Calculated properties

With PW6B95-D3(BJ)//ωB97X-D3(BJ), we obtain for the protonolysis reaction WOCl4(g) + HBr(g) → WOBrCl3(g) + HCl(g) (remark: the same calculation in ωB97M-V missed its lab check on transition metals' reaction enthalpies) a ΔH of reaction at 298 K of -1.0 kJ/mol.
With ωB97M-V//ωB97X-D3(BJ), we obtain for the gas-phase ligand-exchange reaction IrCl(CO)3 + AlI3 → IrI(CO)3 + AlClI2 (remark: not checked against measurements) a ΔH of reaction at 298 K of -45.6 kJ/mol, a Δ_rG(100 °C, 1 bar) of -48.5 kJ/mol, a Δ_rG(200 °C, 1 bar) of -49.3 kJ/mol, a Δ_rG(300 °C, 1 bar) of -50.2 kJ/mol and a Δ_rG(400 °C, 1 bar) of -51.1 kJ/mol.
With PW6B95-D3(BJ)//ωB97X-D3(BJ), we obtain for the gas-phase protolysis Ru(CH2CHCH2)2(cod) + CH3OH → Ru(CH2CHCH2)(CH3O)(cod) + CH3CHCH2 (cod: 1,5-cyclooctadiene) (remark: the same calculation in ωB97M-V missed its lab check on transition metals' reaction enthalpies) a ΔH of reaction at 298 K of 57.3 kJ/mol.
With ωB97M-V//ωB97X-D3(BJ), we obtain for the gas-phase ligand exchange IrCl(CO)3 + Si2H6 → IrH(CO)3 + SiH3SiH2Cl (remark: not checked against measurements) a ΔH of reaction at 298 K of -17.2 kJ/mol, a Δ_rG(100 °C, 1 bar) of -25.7 kJ/mol, a Δ_rG(200 °C, 1 bar) of -28.0 kJ/mol, a Δ_rG(300 °C, 1 bar) of -30.4 kJ/mol and a Δ_rG(400 °C, 1 bar) of -32.8 kJ/mol.
With CCSD(T)//ωB97X-D3(BJ), we obtain for the gas-phase protonolysis Al(CH3CH(CH3)O)(CH3)Cl + HCl → Al(CH3CH(CH3)O)Cl2 + CH4 a ΔH of reaction at 298 K of -144.8 kJ/mol.
With ωB97M-V//ωB97X-D3(BJ), we obtain for the gas-phase protolysis TiI4 + CH3C(O)OH → Ti(CH3C(O)O)I3 + HI (remark: this method missed its lab check on transition metals' reaction enthalpies) a ΔH of reaction at 298 K of -6.2 kJ/mol, a Δ_rG(100 °C, 1 bar) of -5.0 kJ/mol, a Δ_rG(200 °C, 1 bar) of -4.6 kJ/mol, a Δ_rG(300 °C, 1 bar) of -4.3 kJ/mol and a Δ_rG(400 °C, 1 bar) of -4.2 kJ/mol.
With PBE0-D3(BJ)//ωB97X-D3(BJ), we obtain for the gas-phase ligand exchange WH3Cl2 + BH3 → WH4Cl + BH2Cl (remark: not checked against measurements; strong spin-orbit coupling is left out) a ΔH of reaction at 298 K of 50.6 kJ/mol.
With r²SCAN-D4//ωB97X-D3(BJ), we obtain for the gas-phase ligand-exchange reaction ScBr3 + GeH4 → ScHBr2 + GeH3Br (remark: not checked against measurements) a ΔH of reaction at 298 K of 157.5 kJ/mol.